r²SCAN+rVV10 predicts that a shorted MIM capacitor with a wurtzite Al0.67Sc0.33N(0001) dielectric and Pt(111) electrodes (8 cation planes thick, ordered alloy with zigzag chains of the rarer cation, fcc Pt strained to fit the film, abrupt single-domain model, with Mo in place of the metal of the electrode's first plane at its top interface, polarized away from the top interface, planes counted from the interface that the polarization points away from) (remark: not checked against measurements; an electrode reconstructed) has a mean net Bader charge on the cations of cation layer 7 of 2.23 e and a mean net Bader charge on the cations of cation layer 8 of 2.18 e.